Simulation summary

With r²SCAN, we obtain for Sc2Hf2BiSb (space group I4mm) a permittivity at 633 nm (ε1) of 1.3 and a permittivity at 633 nm (ε2) of 15.
Calculations on triclinic C3H10BaNO9P3 (space group P-1) with r²SCAN+rVV10 yield a gap slope with pressure of 82.4 meV/GPa, a computed gap slope with log volume of -3.12 eV, a computed least direct gap slope with log volume of -3.73 eV and a hydrostatic bulk modulus of 37.9 GPa.
With r²SCAN, we obtain for Sr3Ge2 (space group P4/mbm) a formation energy of -0.59 eV/atom.
With r²SCAN, we obtain for La2Mo2O9 (space group P1) an elastic constant (C44) of 28.5 GPa, an elastic constant (C55) of 36.7 GPa, an elastic constant (C66) of 34.7 GPa, an elastic constant (C14) of -5.5 GPa, an elastic constant (C15) of 6.2 GPa and an elastic constant (C16) of -8.7 GPa.
With r²SCAN+rVV10 shifted to the HSE06 gap, we obtain for monoclinic PbTcI6 (space group C2/m) a refractive index at long wavelengths of 2.53, an electronic permittivity of 6.41, a refractive index at 589 nm of 3.15, a birefringence at long wavelengths of 0.269, a birefringence at 589 nm of 0.285 and an onset of direct absorption at 1 per μm of 1.70 eV.
With r²SCAN shifted to the HSE06 gap, we obtain for stillwellite-type PbBPO5 an onset of direct absorption at 1 per μm of 6.19 eV, a computed onset above band gap of 0.13 eV, an onset of direct absorption at 10 per μm of 6.45 eV, a direct absorption at 589 nm of 0.00 per μm and an efficiency of an ideal solar cell 0.5 μm thick by direct absorption of 0.0 %.
With r²SCAN+rVV10, we obtain for triclinic C14H15Cl2HgN3 (space group P-1) an electron effective mass of 9.90 m_e.
With r²SCAN, we obtain for La5CoIrAu2 (space group Cmc21) a states at the Fermi level per eV per atom of its element (La 5d) of 0.88, a states at the Fermi level per eV per atom of its element (La 4f) of 0.094, a states at the Fermi level per eV per atom of its element (Co 3d) of 0.45, a states at the Fermi level per eV per atom of its element (Ir 5d) of 0.18 and a states at the Fermi level per eV per atom of its element (Au 5d) of 0.044.
With r²SCAN, we obtain for tetragonal Ti2In5 (space group P4/mbm) an electrons per atom (filled shells, Ti 3d) of 2.9, a band centre from the Fermi level (filled shells, Ti 3d) of -1.60 eV, an electrons per atom (filled shells, In 5s) of 1.1, a band centre from the Fermi level (filled shells, In 5s) of -5.96 eV, an electrons per atom (filled shells, In 5p) of 2.2 and a band centre from the Fermi level (filled shells, In 5p) of -3.32 eV.
Calculations on MgFeAlO4 (space group P4122) with r²SCAN+U yield an electrons per atom (filled shells, Fe 3d) of 5.6, a band centre from the valence band top (filled shells, Fe 3d) of -5.70 eV, an electrons per atom (filled shells, Al 3p) of 0.7, a band centre from the valence band top (filled shells, Al 3p) of -3.85 eV, an electrons per atom (filled shells, O 2p) of 5.3 and a band centre from the valence band top (filled shells, O 2p) of -2.75 eV.
Calculations on hexagonal BaCuP (space group P-6m2) with r²SCAN yield a states at the Fermi level of 0.076 per eV per atom.
Calculations on monoclinic La8IrGa2 (space group C2/m) with r²SCAN yield a formation energy of -0.43 eV/atom.
Calculations on orthorhombic Sr2Pd3Si5 (space group Ibam) with r²SCAN yield a mean Bader basin volume (Sr) of 17.1 Å³, a mean Bader basin volume (Pd) of 20.9 Å³ and a mean Bader basin volume (Si) of 17.2 Å³.
Calculations on orthorhombic Ni9GaB8 (space group Cmcm) with r²SCAN yield a shear modulus of 98.4 GPa, a Young's modulus of 261 GPa, a Poisson ratio of 0.33, a density of 7.46 g/cm³, a hydrostatic bulk modulus of 251 GPa and a universal anisotropy index of 0.11.
Calculations on orthorhombic Sr3Mn2N4 (space group Pnna) with r²SCAN yield a computed least direct gap of 0.55 eV.
With r²SCAN+rVV10, we obtain for rhombohedral K4La3NpS8 (space group R-3m) a magnetisation of 0.10 T.
Calculations on PmMnO3 (space group Pnma) with r²SCAN+U yield an other spins edge below the valence band top of 1.75 eV and an other spins edge above the conduction band bottom of 2.02 eV.
With r²SCAN, we obtain for orthorhombic Ca3Ag2In9 (space group Immm) a volume of 24.9 Å³/atom.
Calculations on monoclinic PrPtF7 (space group P2_1/c) with r²SCAN yield a formation energy of -2.82 eV/atom.
With r²SCAN, we obtain for Mn3CoSi (space group P213) an elastic constant (C11) of 241 GPa, an elastic constant (C12) of 75.5 GPa and an elastic constant (C44) of 90.5 GPa.
With r²SCAN, we obtain for Cr3AlC (space group Pm-3m) a unscreened plasma energy of free electrons of 3.05 eV, a lowest plasmon of 16.20 eV, a sunlight absorbed by an opaque piece of 51 %, a daylight through a 10 nm film of 23 % and a mean interband ε2 from 800 to 2500 nm of 13.
With r²SCAN, we obtain for rhombohedral Ba2Pd6GaSb (space group R-3m) a permittivity at 633 nm (ε1) of 3.4 and a permittivity at 633 nm (ε2) of 16.
Calculations on tetragonal Zr2GaBi3 (space group P-4m2) with r²SCAN yield a mean Bader basin volume (Zr) of 16.6 Å³, a mean Bader basin volume (Ga) of 20.6 Å³ and a mean Bader basin volume (Bi) of 31.0 Å³.
With r²SCAN, we obtain for ZrNF (space group P21/c) a bulk modulus of 162 GPa.